Computed values

| Crystal | Space group | Case | Theory | Remark | Result |
|---|---|---|---|---|---|
| otherwise clean Si$_{0.5}$Ge$_{0.5}$(001)-(2×1) coherently strained to Si (−2.0% strain) | - | reaction Cl* + H* → HCl(g) (recombinative desorption) at neighbouring atoms of two dimers in one row (Si-Cl and Si-H), 2.36 nm² supercell | HSE06-D3(BJ)//r2SCAN+rVV10 | r2SCAN+rVV10 missed its lab check on barriers; one random arrangement of the alloy; the saddle may be that of another motion | activation barrier 2.20 eV; barrier for the back reaction of the adsorbed products 0.08 eV; overall barrier height, largest energy difference between any state and a later, higher one, counting desorption 2.56 eV |
| loss of one H atom from adsorbed C$_{2}$H$_{2}$ to the Rh(111) surface, leaving CHC* and H* | - | - | rev-vdW-DF2 | this method missed its lab check | barrier height from the adsorbed reactant to the transition state 0.97 eV; apparent activation barrier, referenced to the gas-phase reactant -1.89 eV |
| wurtzite AlN | - | $\mathrm{Zn_{Al}}$–$\mathrm{H_{i}}$ center, charge-state-specific ground-state geometry | DD-r2SCAN | not checked against measurements | relaxation volume at charge +1, Fermi level at the top of the valence band 8.7 Å³; relaxation volume at charge +1, Fermi level at the bottom of the conduction band 15.8 Å³; gradient of formation energy against tensile biaxial strain, (001) plane, charge +1, p-type limit (E$_{F}$ at VBM) -24 meV/%; strain derivative of the defect formation energy for uniaxial stress along [100] (tensile strain positive), charge state +1, E$_{F}$ at the VBM, minimum over defect orientations -45 meV/%; formation energy change per unit tensile strain under [100] uniaxial stress, highest value over orientations, q = +1, E$_{F}$ at the valence band maximum 10 meV/% |
| amorphous InGaZnO4 of low density (4.75 g/cm³) | - | O atom (neighbours Ga at 1.83 Å (which has 3 O), Zn at 1.99 Å (3 O), In at 2.13 Å (5 O); 2.75 Å from the defect) at an O vacancy holding one H (charge -1; as H on metal; the missing O was bonded to 1 In, 2 Ga and 1 Zn; nearest metals Ga at 1.9 Å, Ga at 2.2 Å, In at 2.3 Å, Ga at 2.9 Å and Zn at 3.0 Å) | r2SCAN ΔSCF | not checked against measurements; a learned potential made the glass; metals trap two of the electrons, and in HSE06 such forms are almost never as stable as charge +1; without the cell's charged background, about 0.2 eV higher per unit of positive charge | O 1s chemical shift in binding energy, referenced to the average of all O sites in the defect-free film -0.59 eV |
| reaction iPr-amd* → CH3CH(CH3)NC(CH3)NC(CH3)CH3* + H* on Cu(111) | - | iPr-amd: N,N'-diisopropylacetamidinate | rev-vdW-DF2 | - | C-H bond length in the transition state (breaking bond) 1.86 Å; TS imaginary mode frequency with a frozen slab (absolute value) 424 cm^-1; q$_{Bader}$(ads) at the TS -0.41 e; ZPE correction to E$_{a}$,fwd -0.20 eV |
| ($\bar{1}$11) surface of monoclinic ZrO$_{2}$, bare at first, then loaded with 3.0 HCl per nm² | - | reaction HCl(g) → HCl(surface, split or whole), 1.33 nm² supercell | rev-vdW-DF2//r2SCAN+rVV10 | not checked against measurements | coverage-averaged reaction energy, 0 → this coverage -1.69 eV; avg. reaction energy, initial coverage 1.5 nm⁻², final coverage as stated -1.52 eV |
| otherwise H-covered Si(110) | - | loss peak (mostly the Si-H stretch of SiH bonded to three Si) in the infrared difference spectrum (after less before, reacting groups only, field normal to the surface, 20 cm-1 line width) of the step SbH3(g) → SbH2* + H* (at two bonded surface atoms (bare Si and bare Si)), 1.3 nm² cell | r2SCAN+rVV10 | not checked against measurements; this method's intensities are noisy on Si and Ge, and weak ones by twofold or more; the product may have lower forms | IR int. loss (normalized per cell, height-matched single line) 4.2 km/mol |
| Si–N bond cleavage in the silicon nitride cluster model SiF$_{3}$-N(SiH$_{3}$)$_{2}$ by two HF molecules in aqueous solution | - | 3 additional explicit water molecules, 1 M preassociated etchant, associative pathway | LC-ωPBE-D3(BJ)/SMD//B3LYP-D4 | this method missed its lab check | ΔG$_{RC}$ relative to isolated reactants (T = 25 °C) 30.2 kJ mol⁻¹; free energy of TS1 with respect to the isolated reactants at 25 °C (Si–F formation with 2 H transfers) 42.6 kJ mol⁻¹; Gibbs free energy of the first intermediate (adduct) relative to the separated reactants at 25 °C 9.4 kJ mol⁻¹; ΔG(separated reactants → TS2) at 25 °C (H transfer) 23.0 kJ mol⁻¹; relative free energy at 25 °C of the adduct formed as the second intermediate, with the sum of the isolated reactants set to zero 11.3 kJ mol⁻¹; ΔG‡ for Si-O bond formation via TS3 measured from the separated reactants at 25 °C 23.0 kJ mol⁻¹ |
| the reaction CHCHC* → CHC* + CH* on Co(0001) | - | - | harmonic transition-state theory on rev-vdW-DF2 | this method missed its lab check on barriers; the barrier may be too low, as DFT didn't follow the whole path | log10 of the forward rate constant in s⁻¹ at 200 °C 4.9; log10 of the forward rate constant in s⁻¹ at 300 °C 6.4; log10 of the forward rate constant in s⁻¹ at 400 °C 7.4; log10 of the site-normalized backward rate constant in s⁻¹ at unit coverages, 300 °C 4.9 |
| reaction Ni(tmeda)Cl2(g) + 2 SiH3N(CH3)2(g) → NiSi(s) + tmeda(g) + 2 CH3NCH2(g) + SiCl2(g) + 4 H2(g) | - | tmeda: tetramethylethylenediamine | ωB97M(2) with measured sublimation enthalpies and rev-vdW-DF2's formation energy of the solid | the same calculation in ωB97M-V missed its lab check | enthalpy change of the reaction at 298 K 3.05 eV |
| Al3Hf | I4/mmm | interstitial Al, D022 structure | r2SCAN + defect scattering theory | not checked against measurements; a host atom left its site as it relaxed; another form has nearly the same energy | orientationally averaged specific residual resistivity (dilute limit) 5.65 μΩ cm per at.%; a-axis residual resistivity per atomic percent in the dilute limit 5.99 μΩ cm per at.%; c-axis residual resistivity per atomic percent in the dilute limit 4.97 μΩ cm per at.% |
| gas-phase electron-impact dissociative ionization BeI$_{2}$ + e⁻ → I⁺ + BeI + 2e⁻ | - | - | B2GP-PLYP-D3(BJ)//ωB97X-D3(BJ) | not checked against measurements | thermodynamic threshold energy at 0 K 14.18 eV |